- CGe3 (P63mc, No. 186), (10-10) slab, 12.5 Å thick film: DFT (LDA) calculated VBM–CBM gap 0.00 eV
- AsBaFZn (P4/nmm, No. 129), (100) slab, 4.2 Å thick film: HSE06@PBE calculated VBM–CBM gap 1.75 eV
- AlAsGaSb (P3m1, No. 156), (11-20) slab, 4.2 Å thick film: DFT (LDA) calculated VBM–CBM gap 1.56 eV
- CN2Nb2Ta (Immm, No. 71): AM05 calculated VBM–CBM gap 0.00 eV